According to PBE0-D3(BJ)//ωB97X-D3(BJ), the gas-phase dissociative ionization e⁻ + HMe-amd → CH3NC(CH3)NH + CH3⁺ + 2 e⁻ (parent molecule: N,N'-dimethylacetamidine) has a thermochemical threshold at 0 K of 13.27 eV.